Simulation summary

crystal  symmetry  case  theory  ionization potential [eV]
(21̄1̄6)-oriented Ni₆In₂O₉ surface  R3̄  -  r2SCAN+U  5.22
AlIrTa2O8  Cmm2  (010) surface  r2SCAN  6.22
K3BiPa2O9  Cmmm  (001) surface  r2SCAN  4.59
(101)-oriented K₆SeS₂ surface  Immm  -  r2SCAN  3.37
Ba2Pt3O8  C2/m  (100) surface  r2SCAN  1.82
(100)-oriented NaIn₃Se₃ surface  Pnnm  -  r2SCAN+rVV10  4.50
(010)-oriented KBa₄LaIn₄O₁₂ surface  Cmmm  -  r2SCAN  4.20
(0001)-oriented Ca₂Y₂O₅ surface  R3̄m  -  r2SCAN+rVV10  7.12
(110)-oriented CsBaBiTeO₆ surface  F4̄3m  -  r2SCAN  5.41
(011̄2)-oriented Ba₃Y₄O₉ surface  R32  -  r2SCAN  4.13
(121)-oriented AcInO₃ surface  Pnma  -  r2SCAN  5.78
Sr4Ti3Nb2O15  R-3m  (01-12) surface  r2SCAN  5.77
(0001)-oriented GeMo₂Te₄Cl₂ surface  P3̄m1  -  r2SCAN+rVV10  5.16
(001)-oriented Bi₃GaMo₂O₁₂ surface  P4̄  -  r2SCAN  7.28
(110)-oriented CuGaSi₂O₆ surface  C2/c  -  r2SCAN  4.76
CeTe2I2  C2/m  (001) surface  r2SCAN+rVV10  5.57
Cu15O14(O2)  P-1  (001) surface  r2SCAN+U+rVV10  6.65
(110)-oriented RbInO₂ surface  Pna2₁  -  r2SCAN  3.43
(100)-oriented Bi₂S₃ surface  C2/m  -  r2SCAN+rVV10  5.39
(100)-oriented Cs₂Cd₃TeS₃ surface  Pna2₁  -  r2SCAN+rVV10  3.10
(100)-oriented Cu₆GeMoS₈ surface  F4̄3m  -  r2SCAN  5.58
(101̄0)-oriented layered hexagonal MgMoN₂ surface  -  -  r2SCAN  3.37
PbAl2S3  P-31m  (0001) surface  r2SCAN  4.38
(102̄)-oriented Hg₂Zn₂Se₃S surface  C2  -  r2SCAN+rVV10  5.84